Ni2KS2 (I4/mmm)
functional: WC
density of states within about 0.2 eV of the Fermi level: 1.158 states/eV per atom

AlAgNiTa (F-43m)
functional: WC
density of states within about 0.2 eV of the Fermi level: 0.604 states/eV per atom
mean Fermi velocity: 3.032 10⁵ m/s

SrPdAs (P-6m2), on the lattice of BaPdAs
functional: DFT-r2SCAN
density of states within about 0.2 eV of the Fermi level: 0.452 states/eV per atom
mean Fermi velocity: 6.318 10⁵ m/s
shear modulus (Hill average): 23.61 GPa
Young's modulus (Hill average): 60.67 GPa
elastic constant C11: 106.7 GPa
elastic constant C12: 54.48 GPa

Rh3MnHf4 (P4/mmm), uniaxial strain ∥ [110]: +2.4%
functional: DFT-PBEsol
density of states within about 0.2 eV of the Fermi level: 0.630 states/eV per atom
energy relative to the unstrained cell: 3.020 meV/atom
uniaxial stress, positive in tension: 2.698 GPa

KPtF3 (Pm-3m)
functional: rSCAN
density of states within about 0.2 eV of the Fermi level: 0.260 states/eV per atom

VCu (P4/mmm)
functional: DFT-PBEsol
density of states within about 0.2 eV of the Fermi level: 1.135 states/eV per atom
mean Fermi velocity: 3.976 10⁵ m/s
shear modulus (Hill average): 47.41 GPa
Young's modulus (Hill average): 131.2 GPa
elastic constant C11: 330.0 GPa
elastic constant C12: 66.55 GPa

CuTa9 (Cmmm), external pressure of 4.5 GPa
functional: r2SCAN-L
density of states within about 0.2 eV of the Fermi level: 1.226 states/eV per atom

FeCSi (C2/m)
functional: DFT-PBEsol
remark: not the ground state
density of states within about 0.2 eV of the Fermi level: 0.387 states/eV per atom
spin polarisation near the Fermi level: -16.56 %
largest spin moment on one atom: 0.462 μB

Pb2U (Cmmm)
functional: DFT-r2SCAN
density of states within about 0.2 eV of the Fermi level: 0.652 states/eV per atom
spin polarisation near the Fermi level: 26.41 %
largest spin moment on one atom: 2.709 μB

Ni4PtRh5 (P3m1), uniaxial strain ∥ [0001]: -2.4%
functional: DFT-HSE06
remark: doubtful: the cells may be in different spin or electronic states, so their differences needn't come from the stated change
density of states within about 0.2 eV of the Fermi level: 0.479 states/eV per atom
spin polarisation near the Fermi level: 7.03 %
largest spin moment on one atom: 1.248 μB
energy relative to the unstrained cell: 4.951 meV/atom

GaIr2W (P4/mmm)
functional: r2SCAN-L
density of states within about 0.2 eV of the Fermi level: 0.367 states/eV per atom
mean Fermi velocity: 6.615 10⁵ m/s

Mo (Im-3m), +1.2% uniaxial strain along [001]
functional: DFT-PBEsol
density of states within about 0.2 eV of the Fermi level: 0.620 states/eV per atom
mean Fermi velocity: 7.992 10⁵ m/s
energy relative to the unstrained cell: 2.898 meV/atom
uniaxial stress, positive in tension: 5.101 GPa

Al5Cu2NiIr2 (Cm)
functional: vdW-DF2
density of states within about 0.2 eV of the Fermi level: 0.405 states/eV per atom

AlCd3Ni4 (I4/mmm)
functional: DFT-PBEsol
density of states within about 0.2 eV of the Fermi level: 0.537 states/eV per atom

Bi3RbCs (Fmmm), keeping the CsKBi3 lattice
functional: optB86b-vdW
density of states within about 0.2 eV of the Fermi level: 0.280 states/eV per atom

CrFeH (Pmma), -0.75% biaxial strain in the (100) plane
functional: DFT-PBEsol
density of states within about 0.2 eV of the Fermi level: 0.762 states/eV per atom
energy relative to the unstrained cell: 1.649 meV/atom
mean in-plane stress, positive in tension: -4.696 GPa

Au3Co2Ti3 (P-62m), applied [11-20]–[0001] shear of +3.38%
functional: DFT-r2SCAN
density of states within about 0.2 eV of the Fermi level: 0.690 states/eV per atom
energy relative to the unstrained cell: 3.226 meV/atom
shear stress: 2.051 GPa

AgNi2Mg6 (P-3m1)
functional: MS2
density of states within about 0.2 eV of the Fermi level: 0.460 states/eV per atom

Mo7Ta (P4/mmm), -2.4% [110] uniaxial strain, lateral dimensions fixed
functional: MS-PBEl
remark: doubtful
density of states within about 0.2 eV of the Fermi level: 0.479 states/eV per atom

InTi (P4/mmm)
functional: DFT-r2SCAN
density of states within about 0.2 eV of the Fermi level: 1.156 states/eV per atom
mean Fermi velocity: 2.825 10⁵ m/s

CrNb3C3 (R3m), +1.5% (0001) biaxial strain
functional: DFT-r2SCAN
density of states within about 0.2 eV of the Fermi level: 0.344 states/eV per atom
energy relative to the unstrained cell: 9.222 meV/atom
mean in-plane stress, positive in tension: 8.280 GPa

AlIrSc (P-62m)
functional: PBEsol+SOC
density of states within about 0.2 eV of the Fermi level: 0.656 states/eV per atom

HfNbS4 (P2/m)
functional: r2SCAN+D3(BJ)
density of states within about 0.2 eV of the Fermi level: 0.398 states/eV per atom

ZrHfS3Te (P3m1)
functional: r2SCAN+rVV10
density of states within about 0.2 eV of the Fermi level: 0.237 states/eV per atom